Calculated properties

r²SCAN gives Ni$_{3}$Pt$_{4}$Mo$_{2}$ (No. 12) an average bond length from Mo to its 12 closest atoms of 2.680 Å.